First-principles data

revTPSS run on WCrMo [P-4m2, no. 115] (remark: doubtful: it includes the strain energy of another functional's geometry) finished: formation energy per atom = 0.33 eV per atom
mBEEF run on Pd8Ge [I4/mmm, no. 139] finished: formation energy per atom = -0.21 eV per atom